Formula & Space group & System & Functional & Remark & Result \\
\hline
amorphous HfO$_{2}$ with a surface fluorine density of 6.7 nm⁻² & - & surface Hf atom (bonded to 3 O and 4 F, and to N of the adsorbate; 2.6 Å below the adsorbate-free surface's top heavy atom) beside intact adsorbed SiMe3(NHSiMe3), coverage = 0.84/nm2 & r2SCAN ΔSCF on r2SCAN+rVV10 geometries & its lab check passed, but had no case like this; one small patch, and a learned potential made the glass; the surface is metastable, as it has a lower form; its calibration, in a metal, may not carry over; less sure for a transition metal in a compound & Hf 4f7/2 BE (vs. E$_{vac}$ of the adsorbate-free surface, one-point calibration to experiment) 22.62 eV \\
Ta$_{4}$N$_{5}$ & No. 87 & carbon interstitial (C$_{\mathrm{i}}$), most stable site, C next to 1 N, host N displaced off the lattice sites, C taken from diamond & RPBE on rescaled r2SCAN geometries & not checked against measurements & energy of solution ΔE$_{sol}$ (ZPE not included) 3.18 eV \\
the transition state of the gas-phase protolysis GeH4 + CH3C(O)OH → GeH3OC(CH3)(O) + H2 & - & singlet path & ωB97X-D3(BJ) & - & imaginary frequency magnitude 1053 cm^-1; r_Ge–H (extra reactant–reactant bond) 2.31 Å; Ge-H MBO (additional reactant–reactant bond) 0.14; q$_{Hirshfeld}$ (first reactant fragment) 0.07 e \\
monoclinic zirconia & No. 14 & substitutional yttrium on the zirconium site (Y$_{\mathrm{Zr}}$), spin magnetic moments of 2 and 1 μB in charge states +1 and 0, respectively, metastable in charge state 0 & HISS & the same atoms are lower as another defect; the host also self-traps holes; such values missed their lab check & vertical excitation energy from the VBM to the defect level, initial charge state +1 2.43 eV \\
a-GaZnO (Ga:Zn = 2:1) & - & O atom (neighbours Ga at 1.84 Å (which has 5 O), Ga at 1.88 Å (4 O), Zn at 1.96 Å (4 O)), quenched, defect-free, sample ID 7, 1 eV broadening applied, energy calibrant: measured ZnO peak & r2SCAN with a full core hole & not checked against measurements; a learned potential made the glass & σ$_{peak}$ (O K-edge absorption, 1st of 4 peaks) 1.04 Mb; O K-edge XANES peak height (absolute cross section, 2nd of 4 peaks) 0.97 Mb; absolute height of the 3rd of 4 oxygen K-edge absorption peaks 0.59 Mb; O K-edge absorption cross section at the 4th of 4 peaks 0.36 Mb \\
HZO & No. 7 & substitutional silicon on the hafnium site (Si$_{\mathrm{Hf}}$), total magnetic moment 1 μB for q = +1 and 0 μB for q = 0 & DD-r2SCAN + one-dimensional multiphonon theory with HSE06 coupling & it has rearranged away from the named sites; the host also self-traps holes; from an extrapolated curve; near or past the s-wave limit, so it only shows fast capture; such values missed their lab check badly, and real capture can be far faster & σ$_{p}$ (direct multiphonon, 300 K, q = 0) 2.1e-14 cm² \\
the aqueous equilibrium [Mo(OH)4(H2O)2] + C6H8O7 ⇌ [Mo(C6H6O7)(OH)2(H2O)] + 3 H2O & - & ligand, in any protonation state: citrate & r2SCAN-D4/SMD//B3LYP-D4 with 12 explicit outer waters & not checked against measurements, and ωB97M-V/SMD's mean absolute error on binding constants is 2.5 log units & log K$_{eq}$ at 25 °C 9.3 \\
gaseous ReCl & - & name: rhenium monochloride & G0W0@ωB97X-D3(BJ)//ωB97X-D3(BJ) & not checked against measurements; a ground state's spin is unsure & ionisation energy of occupied level 7, counted from the highest, degenerate levels grouped 13.3 eV; ionisation energy of occupied level 8, counted from the highest, degenerate levels grouped 13.7 eV; ionisation energy of occupied level 9, counted from the highest, degenerate levels grouped 24.7 eV \\
amorphous oxide with a metal composition of In:Ga:Zn = 5:1:6 & - & O atom (of a hydroxyl; neighbours Zn at 2.11 Å (which has 5 O), In at 2.15 Å (5 O); H at 0.968 Å; 0.97 Å from the defect) at interstitial H (charge -1; as a hydroxyl; nearest metals In at 2.7 Å, Zn at 2.7 Å, Ga at 2.8 Å, Zn at 2.8 Å and Zn at 3.3 Å) & LAK ΔSCF on r2SCAN geometries & a learned potential made the glass; it may ionize in a larger cell; metals trap two of the electrons, and in HSE06 such forms are almost never as stable as charge +1; without the cell's charged background, about 0.2 eV higher per unit of positive charge & O 1s XPS binding energy shift vs. the mean over O atoms in the defect-free film 0.15 eV \\
bare (001) surface of C54-TiSi$_{2}$ & - & C atom (in C6H7; bonded to H and 2 C, and to Ti of the surface; one of 4 alike) of reacted Pt(MeCp)Me3 (split into C3H9Pt (on Si and Ti) and C6H7 (on Ti)), coverage = 0.64/nm2 & PBEsol ΔSCF on r2SCAN+rVV10 geometries & not checked against measurements; the thin slab distorts; the surface is metastable, as it has a lower form; other products may be lower & core-level C 1s binding-energy shift (relative to C bonded to H, 2 C and Pt in gaseous Pt(MeCp)Me3, a mean over 4 such atoms, after adding the adsorbate-free surface's work function) -1.90 eV \\
Si$_{2}$H$_{6}$ adsorbed on a silicon-terminated CoSi$_{2}$(111) slab precovered with 9.9 chlorine atoms per nm² & - & surface cell area 1.12 nm² & rev-vdW-DF2 & the surface itself rearranges; the layer has a lower arrangement that the search missed; may include a further rebuilding of the surface & Bader charge on the adsorbate (net) 0.01 e; change in work function due to adsorption 0.03 eV; harmonic ν$_{max}$ of the adsorbate 2173 cm^-1 \\
a-InZnO (In:Zn = 2:1) & - & In atom (bonded to 5 O at 2.12 to 2.25 Å), quenched structure 4, no defects & HSE06 on r2SCAN geometries & such values missed their lab check, which had only other elements; a learned potential made the glass & C_Q(¹¹⁵In) 201 MHz \\
freestanding ZnO thin film with (10-10) orientation and 6 cation layers derived from the wurtzite structure (P63mc) & - & 1 Ca_Zn in a bare 2×1 cell of 34 Å², dopants in the innermost layers & r2SCAN on r2SCAN+rVV10 geometries & not checked against measurements & solution energy (taking up rock-salt CaO and giving off wurtzite ZnO) 0.545 eV per Ca; magnitude of the dopant-induced change in the vacuum potential step across the slab 0.15 eV \\
hexagonal lanthanum oxide & No. 164 & substitutional carbon on the oxygen site (C$_{\mathrm{O}}$), spin magnetic moments of 1 and 0 μB in charge states +5 and +4, respectively, metastable in charge state +5 & DD-r2SCAN & it has rearranged away from the named sites; one charge is never the lowest (negative U); an unsure charge correction; the host itself traps this carrier about as well & (5+/4+) transition level above the valence band 1.04 eV; (5+/4+) transition level below the conduction band 4.99 eV \\
Ge (Fd-3m) substitutionally doped with 1.4×10²¹ cm⁻³ V (3.12 at.%) & - & periodic arrangement of neutral dopant atoms, undoped bulk r2SCAN cell dimensions, without spin-orbit coupling, E$_{CBM}$ evaluated at L & HSE06 on r2SCAN geometries & not checked against measurements & calculated first moment of the majority-spin V d-derived in-gap band, measured from the VBM 0.97 eV; calculated low-energy edge of the majority-spin vanadium d level in the forbidden gap, referenced to the valence band top 0.97 eV; calculated maximum energy of the majority-spin V d-derived gap states above the VBM 0.97 eV; fractional occupation of the majority-spin V d level within the gap 0.0 %; V weight of the majority-spin V d level in the band gap 50 % \\
Al(iPrNC(CH3)NiPr)(C$_{2}$H$_{5}$) on Al-terminated Ni$_{2}$Al$_{3}$(10-11) & - & iPr-amd: N,N'-diisopropylacetamidinate & r2SCAN+rVV10//rev-vdW-DF2 & the same calculation in rev-vdW-DF2 missed its lab check & energy of formation from Al(s), CH$_{4}$(g), NH$_{3}$(g) and H$_{2}$(g) 5.93 eV \\